CaCu<sub>2</sub>Si [P6<sub>3</sub>/mmc, No. 194], Pt<sub>Cu</sub>, 1/16 substitution by hybrid DFT (HSE06) -> ΔE<sub>sub</sub> -1.39 eV
silver antimony ditelluride [P-3m1, No. 164], neutral Ag<sub>Sb</sub> (site 2 of 2), relative to the pure elements, supercell of 36 atoms by DFT (PBEsol) -> formation enthalpy -0.20 eV
Al8C3N4 [R-3m] by vdW-DF3-opt2 -> electronic DOS in a window of about ±0.4 eV centered on the Fermi energy 0.086 states/eV per atom
BeLa3CrS7 [P63], neutral S vacancy (site 3 of 3), 24-atom cell by hybrid DFT (HSE06) (remark: not the ground state) -> avg. 1NN radial relaxation around the defect (+ outward, − inward) 0.608 Å, max. displacement of host atoms 0.616 Å
Ni<sub>3</sub>Pt<sub>5</sub>Si<sub>8</sub> [Pm, No. 6], neutral V<sub>Pt</sub> (site 1 of 5), relative to the pure elements, supercell of 32 atoms by DFT (PBEsol) -> formation enthalpy 2.03 eV
HgMg<sub>2</sub>S<sub>4</sub>Zn [R3m, No. 160], Se<sub>S</sub> (next to 4 Mg), 6.25% Se doping by HISS (remark: doubtful: differences from other cells or methods may come from unequal k-meshes, smearings or other settings) -> theoretical largest spacing between adjacent energy levels near the Fermi level 2.558 eV, theoretical gap between the highest occupied and lowest unoccupied levels 2.558 eV
Cd<sub>2</sub>HgMg<sub>3</sub>S<sub>6</sub> [P3m1, No. 156], Ga<sub>Hg</sub>, 1/4 substitution by hybrid DFT (HSE06) (remark: doubtful: it includes the strain energy of another functional's geometry) -> ΔE<sub>sub</sub> -0.15 eV
wolframite-type gallium orthotantalate [P2/c, No. 13], Br<sub>O</sub> (next to 2 Ga and 1 Ta), 1/16 substitution by DFT (r2SCAN) -> a-axis lattice constant 4.748 Å, unit-cell edge length b 5.897 Å, c-axis length 5.049 Å, average bond length at the dopant site (3 nearest neighbors) 2.472 Å, volumetric strain based on volume per atom 10.22 %
InBiSe2 [R-3m], (10-10) surface, 6.1 Å film by DFT (PBEsol) -> γ<sub>surf</sub> 0.35 J/m^2
AlMo<sub>4</sub>W [P-1, No. 2] by HISS -> theoretical electronic band gap 0.00 eV
KAlTi2O6 [C2/c] by MACE-MPA-0 (machine-learned potential) -> atomic volume 15.3 Å^3/atom
Au5Ag [P-6m2] by rSCAN (remark: doubtful) -> electronic DOS in a window of about ±0.4 eV centered on the Fermi energy 0.307 states/eV per atom